DFT results

Q: What does HSE06 give for Zr_Si–H_i in alpha-quartz silica (space group #154) (overall spin moment 1 μB when the defect charge is 0, 0 μB when it is -1, metastable arrangement when it is 0) (remark: one charge is never the lowest (negative U))?
A: The mass-weighted structural difference ΔQ = (Σ mi ΔR_i²)^½ between charge states 0 and -1 is 4.23 amu^½ Å and the ΔR_max between charge states 0 and -1 is 1.05 angstrom.

Q: What does r2SCAN ΔSCF on r2SCAN+rVV10 geometries give for a C atom (bonded to 2 O and C) of intact adsorbed acetic acid on amorphous HfO2 with 6.7 F per nm² (coverage 0.84 per nm²) (remark: not checked against measurements; one small patch, and a learned potential made the glass; the surface is metastable, as it has a lower form; at best metastable, as a reacted form is lower; a bond of the surface opens; less sure, as electrons probably drifted into a level that the hole pulls down)?
A: The C 1s BE shift (reference: C attached to C and 2 O in AcOH vapor) is -0.01 eV and the ΔBE_final-state(C 1s) vs. C bonded to 2 O and C in AcOH(g) is -2.01 eV.